| crystal | space group | system | theory | remark | result | experimental value |
|---|---|---|---|---|---|---|
| Ir-Mn compound IrMn | No. 123 | (001) in-plane biaxial strain of +1.5% | LDA (VWN) | - | DOS near E_F (about ±0.4 eV) 1.013 states/eV per atom; max. atomic spin moment m_s 1.943 Bohr magnetons | - |
| Cd1 S1 Se1 Sn1 | No. 6 | using the SnGeSSe cell parameters | LDA | - | DOS near E_F (about ±0.2 eV) 0.079 states/eV per atom | - |
| Cd1 Li2 Si1 Te4 | No. 121 | - | r2SCAN | - | cell volume per atom 30.6 A^3/atom | - |
| Cr-Ni-Sn compound CrNi6Sn | No. 123 | - | mBEEF | - | DOS near E_F (about ±0.2 eV) 0.975 states/eV per atom; DOS spin polarization near E_F 2.74 %; max. atomic spin moment m_s 2.569 Bohr magnetons | - |
| Cs2CuNiCl6 (cesium copper nickel chloride) | No. 164 | - | r2SCAN | doubtful | net magnetization 0.30 μB/atom | - |
| Bi2 Cl1 S4 Y1 | No. 12 | - | optB88-vdW | - | average electron effective mass 0.28 m_e | - |
| TiTa2SnSe8 (titanium tantalum tin selenide) | No. 10 | - | HSE06 | - | calculated E_g 0.00 eV | - |
| CdZn2O3 (cadmium zinc oxide) | No. 156 | (10-10) in-plane biaxial strain of +2.25% | BEEF-vdW | - | cell volume per atom 14.3 A^3/atom | - |
| IrCoSi4 | R-3m | - | r2SCAN | - | cell volume per atom 13.9 A^3/atom | - |
| In2AlAs3 | Imm2 | - | PET-OMat-S+D3(BJ) (machine-learned potential) | without LO-TO splitting | ω_max(Γ) 342 cm⁻¹ | - |
| Hf5RhRu4 | P4/mmm | +2% biaxial strain in the (001) plane | r2SCAN | - | cell volume per atom 17.3 A^3/atom | - |
| PbZnS2 (lead zinc sulfide) | No. 123 | - | N12-SX | - | calculated E_g 0.00 eV | - |
| Ti3GeN2 | P63/mmc | - | SOGGA11 | - | enthalpy of formation -1.42 eV per atom | - |
| Ca2 Ge1 O6 Ti1 | No. 87 | - | MS2 | - | energy at which optical absorption first reaches 10 per micrometre 3.891 eV; R(589 nm) 15.46 %; refractive index at a wavelength of 589 nm 2.296; optical constant k at λ = 589 nm 0.000; refractive index at a wavelength of 193 nm 2.189; optical constant k at λ = 193 nm 0.724 | - |
| TiTe3 (titanium telluride) | No. 11 | - | PBEsol+DMFT | - | maximum dynamically screened moment of a d shell in the paramagnetic state 0.043 Bohr magnetons; instantaneous d-shell moment (maximum over sites) 1.588 Bohr magnetons; quasiparticle mass renormalisation 1.069 | - |
| TiInBr6 | R-3 | - | r2SCAN | - | bulk modulus B_0 25 GPa | - |
| monoclinic HfO2 | - | - | r2SCAN | - | average electron effective mass 1.37 m_e | - |
| alpha-Fe2O3 | R-3c | +1.12% shear strain between [11-20] and [0001] | PBEsol | - | DOS near E_F (about ±0.2 eV) 0.781 states/eV per atom; DOS spin polarization near E_F -98.26 %; max. atomic spin moment m_s 0.939 Bohr magnetons | unstrained Fe2O3 (α, corundum, R-3c): ordered moment 5 μB (for Fe, approximate, neutron diffraction) |
| C7H8O2Te | No. 2 | - | HISS+SOC | - | average electron effective mass 2.12 m_e | - |
| V-Ir-Zn compound VIr2Zn | No. 123 | - | vdW-DF-cx | - | enthalpy of formation -0.45 eV per atom | - |
| VCo6Ge (vanadium cobalt germanide) | No. 123 | (001) in-plane biaxial strain of -1.5% | optB86b-vdW+SOC | - | calculated E_g 0.00 eV | - |
| Bi2 Ga1 In2 P1 | No. 119 | - | PBEsol | without LO-TO splitting | ω_max(Γ) 266 cm⁻¹ | - |
| YAuTe2 (yttrium gold telluride) | No. 164 | - | PET-OMat-S+D3(BJ) (machine-learned potential) | - | lowest optical phonon frequency at Γ (imaginary shown as negative) 47.61 cm⁻¹ | - |
| W-Pd compound W3Pd2 | No. 139 | (110) in-plane biaxial strain of +2% | PBEsol | - | DOS near E_F (about ±0.2 eV) 0.771 states/eV per atom; average in-plane stress (tensile positive) 2.326 GPa | - |